DFT results

B3 (zinc blende) AlN substitutionally doped with 8.33 cation% Be and 8.33 anion% O, stress-free, one quasi-random Al44Be4N44O4 cell
functional: r2SCAN meta-GGA
remark: not checked against measurements
relative energy (wurtzite phase = 0): 44.4 meV per formula unit

amorphous 4:2:3 indium-gallium-zinc oxide, H atom (of a hydroxyl; nearest O at 0.995 and 1.77 Å; its O has Ga at 1.89 Å (which has 5 O), Zn at 1.93 Å (4 O)) at interstitial H (charge +1; as a hydroxyl; nearest metals Ga at 2.3 Å, Zn at 2.4 Å, Ga at 2.8 Å, In at 3.1 Å and Zn at 3.2 Å)
functional: LAK on r2SCAN geometries
remark: such values missed their lab check, which had only other elements; a learned potential made the glass
²H quadrupole coupling constant C_Q: 0.207 MHz
EFG asymmetry parameter η: 0.06

unsupported ultrathin film of alpha-phase Al₂O₃ (corundum, R3̄c) consisting of 12 cation layers parallel to (0001), indexed on a 4.8 × 4.8 × 13.0 Å cell, bare
functional: r2SCAN+rVV10
remark: not checked against measurements
tensile (+) or compressive (−) surface stress along the cell's 4.75 Å axis: -4.39 N/m
surface stress component perpendicular to the 4.75 Å axis (positive in tension): -4.38 N/m
magnitude of the surface stress fxy (x along the 4.75 Å cell edge): 0.00 N/m

MoO(OH)Cl₂* → MoO₂Cl₂* + H* on Mo(321)
functional: harmonic transition-state theory on RPBE//rev-vdW-DF2
log₁₀ of the forward rate constant kf (s⁻¹) at 200 °C: 4.9
log₁₀ of the forward rate constant kf (s⁻¹) at 300 °C: 6.3
log₁₀ of the forward rate constant kf (s⁻¹) at 400 °C: 7.3
log10 of the reverse rate coefficient in s⁻¹ per surface site at 300 °C, for unit coverages of the reacting species: -1.1

HF adsorbed on Si(111), with one F on each top Si atom, coverage 0.87 per nm², intact
functional: r2SCAN+rVV10
remark: an idealized termination; some Bader basins are ill defined
q_ads (Bader, net): -0.01 e

HfZrO4 in Cmmm, Y on Hf's site, with the pure elements as reservoirs
functional: HSE06 hybrid DFT
remark: a lower state may be missing; a hybrid suits this metal reservoir poorly; not checked against measurements
defect formation energy with EF halfway between the VBM and CBM: 0.82 eV
favoured charge state with the Fermi energy at the middle of the band gap: -1 e
ΔEf(q = +1) with the Fermi energy at the VBM: 2.83 eV
ΔEf(q = 0) with the Fermi energy at the VBM: 3.14 eV
ΔEf(q = -1) with the Fermi energy at the VBM: 3.48 eV

4H-SiC in P63mc, B on Si's site next to interstitial C, 4H polytype, charge 0, spin 1/2, on the hexagonal site of Si, about Cs symmetry
functional: DD-PBE0 on HSE06 geometries
total boron spin population: 0.00 electrons
total carbon spin population: 0.78 electrons
total silicon spin population: 0.23 electrons

the reaction CF3C(O)CC(O)CF2O* → CF2C(O)CC(CF3)O* + O* on Cu(111)
functional: rev-vdW-DF2
stretched C-O bond length in the TS geometry (bond breaking): 2.35 angstrom
ν_imag of the transition state (magnitude, slab frozen): 133 1/cm
q_Bader(ads) at the TS: -1.91 e
ΔZPE‡ (forward): -0.06 eV

bare cobalt(0001), reaction HfCp(NMe2)3 → C11H22HfN3* + H* (by C-H scission; HfCp(NMe2)3 = (cyclopentadienyl)tris(dimethylamido)hafnium), 0.84 nm² cell
functional: optB88-vdW//r2SCAN+rVV10
remark: not checked against measurements
ΔE_rxn (separated reactants → adsorbed products): -1.51 eV

Si3N4, recoiling N atom, β-Si3N4 structure, off the threefold axes, bonded to 3 Si, 182-atom cell at 0 K, kicked along [-0.5 1 -0.5 -0.02], 62° from pointing at a bonded neighbour, on a line that passes 0.0 Å from the N atom 4.8 Å ahead, one trajectory after a recoil of 29.7 eV
functional: r2SCAN molecular dynamics
instantaneous KE of the primary recoil (t = 293.65 fs): 0.05 eV

amorphous 1:3:6 indium-gallium-zinc oxide, Zn atom (bonded to 4 O; 2.60 Å from the defect) at interstitial H (charge -1; as a hydroxyl; nearest metals Zn at 2.5 Å, Zn at 2.5 Å, Zn at 2.6 Å, Zn at 2.8 Å and Zn at 3.0 Å)
functional: r2SCAN meta-GGA
remark: such values missed their lab check; a learned potential made the glass; it may ionize in a larger cell; metals trap two of the electrons, and in HSE06 such forms are almost never as stable as charge +1
C_Q(⁶⁷Zn): 31.7 MHz
EFG asymmetry parameter η: 0.37

Ru(CH₃C(CH₂)CHC(CH₂)CH₂) surface species on the (101̄5) facet of Ru
functional: rev-vdW-DF2
remark: this method missed its lab check
energy of formation from Ru(s), CH₄(g) and H₂(g): 4.30 eV

CH₃F adsorbate on Ru/Si-terminated RuSi(110) in the CsCl structure
functional: rev-vdW-DF2
remark: this method missed its lab check on binding energies
adsorption Gibbs free energy ΔG_ads(T, p) at T = 200 °C and p = 10 Pa, harmonic approximation: 0.78 eV
adsorption Gibbs free energy ΔG_ads(T, p) at T = 300 °C and p = 10 Pa, harmonic approximation: 0.97 eV
adsorption Gibbs free energy ΔG_ads(T, p) at T = 400 °C and p = 10 Pa, harmonic approximation: 1.16 eV

N₂* → 2 N* on the Si-terminated (112) surface of tetragonal MoSi₂ with 9.7 preadsorbed N atoms per nm², 1.24 nm² cell
functional: harmonic transition-state theory on RPBE//rev-vdW-DF2
remark: the surface itself rearranges; the layer rearranges into a lower form than its reference; the layer has a lower arrangement that the search missed; may include a further rebuilding of the surface
log10 of the reverse rate coefficient in s⁻¹ per surface site at 300 °C, for unit coverages of the reacting species: -2.9

one boron atom incorporated on the tantalum sublattice of TaSi₂ at 3.3 Å below the silicon-terminated (101̄2) face, B relaxes off the site
functional: BEEF-vdW on rescaled rev-vdW-DF2 geometries
remark: the same calculation in rev-vdW-DF2 missed its lab check on pure metals; metastable, as the impurity lies lower away from the site
E_subst for B replacing Ta, with μ(B) = E(BH₃, gas) − (3/2)E(H₂, gas) and μ(Ta) = E(solid Ta) per atom: 2.95 eV

heavily doped InP (F-43m) with 1.56% substitution of In by Sn ([Sn] = 3.1×10²⁰ cm⁻³), periodic array of neutral dopants, at the undoped r2SCAN+rVV10 lattice, no spin-orbit coupling
functional: r2SCAN meta-GGA
remark: the same calculation in HSE06 missed its lab check
band-filling shift of the absorption edge for as many electrons in the rigid bands of the dopant-free host: 0.893 eV
electron optical mass (pristine host, rigid-band model, same carrier concentration): 0.258 m₀
unscreened Drude plasma frequency of the pure host with equivalent rigid-band electron doping: 1.28 eV